At the r2SCAN level, CoMnCrSi (space group F-43m) (remark: doubtful) shows a Poisson's ratio ν_H in the Hill approximation of 0.403, a v_L (polycrystal) of 6.038 km/s, a polycrystalline shear wave velocity of 2.433 km/s and a Debye temperature Θ_D from the average sound velocity of 354.9 K.
According to r2SCAN, CuRh₂MgB (space group P4/mmm) (remark: doubtful) has a DOS within ~0.2 eV of E_F of 0.095 states/eV per atom.